α-cristobalite SiO2(101) surface with 4.9 single silanol groups/nm², reaction Ga-O-H* + Zr(NMe2)4 → Ga-O-Zr(NMe2)3* + HNMe2 (next cycle's ligand exchange; following O-H* + GaMe3 → O-GaMe2* + CH4 and then O-GaMe2* + H2O → O-GaMe(OH)* + CH4 and then O-GaMe(OH)* + H2O → O-Ga(OH)2* + CH4; the grafted Ga is bonded to one O and one OH of the surface), slab area 1.63 nm² per cell by r2SCAN+rVV10 (remark: the starting surface has a lower form) -> theoretical gap of the thin slab with its surface states (before the step) 6.05 eV
hydroxylated α-Al2O3(0001), with 15.3 bridging OH per nm², reaction O-H* + O-Mg(OH)* → (O)2Mg* + H2O (condensation; following O-H* + MgCp2 → O-Mg(C5H5)* + CpH and then O-Mg(C5H5)* + H2O → O-Mg(OH)* + CpH; the grafted Mg is bonded to one O and two OH of the surface), 1.37 nm² cell by HSE06-D3(BJ)//r2SCAN+rVV10 -> theoretical gap of the thin slab with its surface states (before the step) 5.39 eV, highest occupied level of the slab (before the step, relative to vacuum) -6.35 eV, lowest unoccupied level of the slab (before the step, relative to vacuum) -0.95 eV, theoretical gap of the thin slab with its surface states (at the transition state) 5.39 eV, theoretical gap of the thin slab with its surface states (after the step, with any gaseous product gone) 5.33 eV, highest occupied level of the slab (after the step, with any gaseous product gone, relative to vacuum) -6.10 eV
hydroxylated m-ZrO2(-111) slab carrying 4.5 bridging OH groups per square nanometre, reaction O-Zr(NEt2)3* + H2O → O-Zr(NEt2)2(OH)* + HNEt2 (co-reactant's ligand exchange; following O-H* + Zr(NEt2)4 → O-Zr(NEt2)3* + HNEt2; the grafted Zr is bonded to two O of the surface), slab area 1.33 nm² per cell by r2SCAN+rVV10 -> theoretical gap of the thin slab with its surface states (before the step) 2.98 eV, theoretical gap of the thin slab with its surface states (at the transition state) 3.05 eV
silicon (100) surface in the 2×1 reconstruction with one chlorine atom at each end of every dimer, etch step ClF(g) → Cl (on the site's neighbour Si and a further Si) + F (on the site's own Si), with the surface's Si-Si parted, and Si-Cl formed (the first reaction of ClF near the Si-Si dimer bond of (*Si)2(*SiCl)SiCl), supercell cross-section 1.18 nm² by HSE06-D3(BJ)//r2SCAN+rVV10 (remark: a state is metallic, and so sensitive to the k-mesh; its electronic state is in doubt; its k-points omit Γ, so the gap may be too wide) -> theoretical gap of the thin slab with its surface states (at the transition state) 0.04 eV
non-crystalline Si2N2O with functional groups at areal densities of 1.7 nm⁻² (NH2), 3.4 nm⁻² (OH) and 3.4 nm⁻² (NH), etch step (*O)2Si(OH)2 + H2O(g) + H2O(g) → (*O)Si(OH)3 + *OH + H2O(g) (H2O breaking the Si-O back bond, with a second H2O as the proton's relay; once the site has reacted with 1 H2O), Si site with initial Si-O bond lengths of 1.61, 1.62, 1.64 and 1.65 Å, cleavage of the 1.65 Å bond, 1.18 nm² surface cell by r2SCAN+rVV10 (remark: its edge-sharing tetrahedra may be unusually reactive; one patch of a glass that a learned potential made; one site of one small amorphous model; the reference surface relaxed to a lower form; the surface is metastable, as it has a lower form) -> theoretical gap of the thin slab with its surface states (after the step, with any gaseous product gone) 4.51 eV
(100)-oriented Si0.5Ge0.5 with a 2×1 surface whose dimer atoms each carry one F, etch step (*Ge)(*Si)(*SiF)GeF + H(g) → (*Si)(*SiF)GeHF + *Ge• (H• breaking the Ge-Ge back bond), at a site with one Ge that starts bonded to F at 1.75, Si at 2.40, Si at 2.47 and Ge at 2.43 Å, whose 2.43 Å bond breaks, 1.22 nm² cell by r2SCAN+rVV10 (remark: its k-points omit Γ, so the gap may be too wide; one random arrangement of the alloy) -> theoretical gap of the thin slab with its surface states (before the step) 1.41 eV, theoretical gap of the thin slab with its surface states (with the products adsorbed) 0.57 eV
clean AlN(0001)-(2×2) surface with Al adatoms, neutral P atom on N's site, slab area 1.00 nm² per cell by HSE06-D3(BJ)//r2SCAN+rVV10 (remark: its k-points omit Γ, so the gap may be too wide) -> theoretical gap of the thin slab with its surface states (with P in the second atomic layer) 1.52 eV, highest occupied level of the slab (with P in the second atomic layer, relative to vacuum) -4.33 eV, lowest unoccupied level of the slab (with P in the second atomic layer, relative to vacuum) -2.80 eV
AlN(10-10) with each topmost Al capped by one NH2 and each topmost N by one H, etch step *Al + *NH + HF(g) + HF(g) → *Al-F + *NH-H + HF(g) (HF splitting its H-F bond over Al and NH, with a second HF as the proton's relay), supercell cross-section 0.93 nm² by HSE06-D3(BJ)//r2SCAN+rVV10 (remark: other bonds change too; the saddle covers only a later part of the step) -> theoretical gap of the thin slab with its surface states (at the transition state) 4.83 eV
fluorinated r-GeO2(110) with 5.6 terminal F and 5.6 μ-F per nm², etch step *GeF2 + *O + HF(g) + HF(g) → *GeF2-F + *O-H + HF(g) (HF splitting its H-F bond over GeF2 and O, with a second HF as the proton's relay), initial Ge coordination: O at 1.84, O at 1.84, O at 1.86, O at 1.86, F at 1.92, F at 1.92 Å, lateral cell area 1.07 nm² by HSE06-D3(BJ)//r2SCAN+rVV10 (remark: sensitive to the slab's thickness) -> theoretical gap of the thin slab with its surface states (before the step) 4.05 eV, highest occupied level of the slab (before the step, relative to vacuum) -10.79 eV, lowest unoccupied level of the slab (before the step, relative to vacuum) -6.74 eV, theoretical gap of the thin slab with its surface states (at the transition state) 4.11 eV
a-Si3N4 surface model with 4.3 NH2 sites and 4.3 NH sites per nm², etch step (*N)SiF3 + HF(g) → *NH + SiF4(g) (HF breaking the last Si-N back bond; once the site has reacted with 2 HF), Si center with bond distances of 1.58, 1.58 and 1.58 Å to F and 1.67 Å to N before reaction, 1.67 Å bond cleaved, 1.16 nm² simulation cell by HSE06-D3(BJ)//r2SCAN+rVV10 (remark: its edge-sharing tetrahedra may be unusually reactive; one patch of a glass that a learned potential made; one site of one small amorphous model; the surface is metastable, as it has a lower form) -> theoretical gap of the thin slab with its surface states (after the step, with any gaseous product gone) 4.25 eV, highest occupied level of the slab (after the step, with any gaseous product gone, relative to vacuum) -5.10 eV, lowest unoccupied level of the slab (after the step, with any gaseous product gone, relative to vacuum) -0.85 eV
clean InP(001)-2×4 with mixed dimers, reaction As(CH3)3(g) → As(CH3)2* + CH3* (dissociative adsorption; As(CH3)2 goes to the P atom and CH3 to the In atom) at the two atoms of one dimer (bare In and bare P), 2.77 nm² cell by r2SCAN+rVV10 (remark: its k-points omit Γ, so the gap may be too wide) -> theoretical gap of the thin slab with its surface states (before the step) 1.37 eV, theoretical gap of the thin slab with its surface states (at the transition state) 0.91 eV, theoretical gap of the thin slab with its surface states (with the products adsorbed) 1.35 eV
hydroxylated MgO(111), with 13.1 bridging OH per nm², reaction O-H* + O-Mg(EtCp)* → (O)2Mg* + EtCpH (later ligand exchange; following O-H* + Mg(EtCp)2 → O-Mg(EtCp)* + EtCpH; the grafted Mg is bonded to one O and two OH of the surface), slab area 0.91 nm² per cell by HSE06-D3(BJ)//r2SCAN+rVV10 -> theoretical gap of the thin slab with its surface states (before the step) 3.25 eV, highest occupied level of the slab (before the step, relative to vacuum) -5.64 eV, lowest unoccupied level of the slab (before the step, relative to vacuum) -2.39 eV, theoretical gap of the thin slab with its surface states (after the step, with any gaseous product gone) 3.46 eV, highest occupied level of the slab (after the step, with any gaseous product gone, relative to vacuum) -4.50 eV, lowest unoccupied level of the slab (after the step, with any gaseous product gone, relative to vacuum) -1.03 eV
otherwise clean GaP(001)-2×4, mixed-dimer model, reaction AsH2C(CH3)3(g) + CH3* → AsHC(CH3)3* + CH4(g) (exchange with a surface group; the molecule's H atom bonds to the surface group's C atom, and the rest of the molecule stays on the surface) at a surface Ga atom, with H bonded to a neighboring P, cell area 2.36 nm² by HSE06-D3(BJ)//r2SCAN+rVV10 (remark: its k-points omit Γ, so the gap may be too wide) -> theoretical gap of the thin slab with its surface states (before the step) 1.93 eV, highest occupied level of the slab (before the step, relative to vacuum) -5.00 eV, lowest unoccupied level of the slab (before the step, relative to vacuum) -3.07 eV, theoretical gap of the thin slab with its surface states (at the transition state) 1.74 eV, theoretical gap of the thin slab with its surface states (after the step, with any gaseous product gone) 1.82 eV, highest occupied level of the slab (after the step, with any gaseous product gone, relative to vacuum) -4.95 eV
germanium (100) surface in the 2×1 reconstruction with one hydrogen atom at each end of every dimer, etch step (*Ge)2(*GeH)GeBr + HBr(g) → (*Ge)(*GeH)GeBr2 + *GeH (HBr breaking the Ge-Ge back bond), supercell cross-section 1.28 nm² by HSE06-D3(BJ)//r2SCAN+rVV10 (remark: its k-points omit Γ, so the gap may be too wide) -> theoretical gap of the thin slab with its surface states (before the step) 1.75 eV, highest occupied level of the slab (before the step, relative to vacuum) -5.41 eV, lowest unoccupied level of the slab (before the step, relative to vacuum) -3.65 eV, theoretical gap of the thin slab with its surface states (after the step, with any gaseous product gone) 1.74 eV, highest occupied level of the slab (after the step, with any gaseous product gone, relative to vacuum) -5.66 eV, lowest unoccupied level of the slab (after the step, with any gaseous product gone, relative to vacuum) -3.93 eV
hydroxylated rutile SnO2(110), with 4.7 terminal OH and 4.7 bridging OH per nm², reaction O-Sn(OMe)3* + H2O → O-Sn(OH)(OMe)2* + MeOH (co-reactant's ligand exchange; following O-H* + Sn(OMe)4 → O-Sn(OMe)3* + MeOH; the grafted Sn is bonded to one O and one OH of the surface), slab area 1.29 nm² per cell by HSE06-D3(BJ)//r2SCAN+rVV10 (remark: sensitive to the slab's thickness; the starting surface has a lower form) -> theoretical gap of the thin slab with its surface states (before the step) 2.20 eV, highest occupied level of the slab (before the step, relative to vacuum) -7.28 eV, lowest unoccupied level of the slab (before the step, relative to vacuum) -5.08 eV, theoretical gap of the thin slab with its surface states (at the transition state) 2.11 eV, theoretical gap of the thin slab with its surface states (after the step, with any gaseous product gone) 2.09 eV, highest occupied level of the slab (after the step, with any gaseous product gone, relative to vacuum) -7.25 eV
hydroxylated m-HfO2(-111) (2.3 terminal OH nm⁻², 2.3 bridging OH nm⁻²), reaction O-ZrCl3* + H2O → O-ZrCl2(OH)* + HCl (co-reactant's ligand exchange; following O-H* + ZrCl4 → O-ZrCl3* + HCl; the grafted Zr is bonded to two O and one OH of the surface), slab area 1.31 nm² per cell by HSE06-D3(BJ)//r2SCAN+rVV10 -> theoretical gap of the thin slab with its surface states (before the step) 5.79 eV, highest occupied level of the slab (before the step, relative to vacuum) -8.49 eV, lowest unoccupied level of the slab (before the step, relative to vacuum) -2.70 eV, theoretical gap of the thin slab with its surface states (after the step, with any gaseous product gone) 5.86 eV, highest occupied level of the slab (after the step, with any gaseous product gone, relative to vacuum) -7.81 eV, lowest unoccupied level of the slab (after the step, with any gaseous product gone, relative to vacuum) -1.95 eV